1. interface between CuPd(110) and BaWO4(101) (scheelite structure): r2SCAN+rVV10 with HSE06 band edges Ec − EF at the interface 2.80 eV
2. Al0.75Ga0.25P/Al0.875Ga0.125P, pseudomorphic on GaP(001): HSE06 + spin-orbit coupling conduction band lineup (second layer measured from the first layer) -0.076 eV, valence band lineup (first layer measured from the second layer) 0.072 eV, calculated band gap of the first layer 2.206 eV, calculated band gap of the second layer 2.203 eV
3. P63/mmc La(0001) on C2/c Ta2O5(110): r2SCAN+rVV10 with HSE06 band edges (remark: this method failed a lab check: a barrier's change between two metals on one substrate) Ec − EF at the interface 0.64 eV, EF − Ev at the interface 4.05 eV
4. PbHf0.25Sn0.75O3/KTa0.25Nb0.75O3 on KTa0.25Nb0.75O3(001): a dielectric-dependent hybrid + spin-orbit coupling valence band lineup (first layer measured from the second layer) 0.495 eV, calculated band gap of the first layer 3.357 eV, calculated band gap of the second layer 3.019 eV
5. P6/mmm MgB2(10-10) on Immm LiC(101): r2SCAN+rVV10 with HSE06 band edges (remark: this method failed a lab check: a barrier's change between two metals on one substrate) Ec − EF at the interface 0.64 eV, EF − Ev at the interface 4.00 eV
6. I4/mmm Gd2BiO2(103) on F-43m ZnTe(110): r2SCAN+rVV10 shortest interatomic distance across the interface 2.03 angstrom, interface dipole barrier -1.15 eV
7. film of Lu3Ga on Al2O3: r2SCAN with HSE06 band edges (remark: a learned potential made the glass; doubtful) EF − Ev at the interface 4.955 eV
8. MoO2(101) (P4_2/mnm) grown on CaI2(0001) (P-3m1): r2SCAN+rVV10 shortest interatomic distance across the interface 3.07 angstrom, interface dipole barrier 0.60 eV
9. HfB2(10-11) (P6/mmm) grown on TaRuSb(110) (F-43m): r2SCAN+rVV10 (remark: this method failed a lab check: work of separation) interfacial work of separation 3.28 J/m^2
10. interface between Pt3Sn(111) and ZnO(11−20) (wurtzite structure): r2SCAN+rVV10 with HSE06 band edges Ec − EF at the interface 0.40 eV
11. NiSi(001) (Pnma) grown on Ni5Ge3(001) (C2): r2SCAN+rVV10 interfacial work of separation 3.69 J/m^2, shortest interatomic distance across the interface 2.23 angstrom, work function of the film minus that of the substrate -0.11 eV
12. Sc5Pb3 contact on AlGaN2(0001): r2SCAN with HSE06 band edges (remark: this method failed its lab check) Ec − EF at the interface 1.92 eV, EF − Ev at the interface 2.26 eV